{"compound": "trigonal Sn3CGe2", "space_group": "P3m1", "method": "rev-vdW-DF2", "density of states within about 0.4 eV of the Fermi energy [states/eV per atom]": 0.159}
{"compound": "FePd", "space_group": "R-3m", "system": "(11-20) surface, 8.1 Å film", "method": "DFT-PBE", "mean nearest-neighbor separation [Å]": 2.567, "separation of the film's two opposite outermost atomic planes [Å]": 6.839, "minimum nearest-neighbour distance [Å]": 2.447}
{"compound": "alpha-Si3N4", "system": "bismuth at the silicon position (site 2 of 2), substitution level 1/12", "method": "PBE+D3(BJ)", "remark": "doubtful", "M_tot per cell [μ_B]": 0.500, "largest local spin magnetic moment μ_spin [μ_B]": 0.078}
{"compound": "orthorhombic IrWO5", "space_group": "Amm2", "system": "neutral oxygen vacancy defect (next to 2 W), 28-atom supercell, referenced to the pure elements", "method": "r²SCAN+rVV10", "remark": "doubtful: it includes the strain energy of another functional's geometry", "E_f [eV]": 5.1}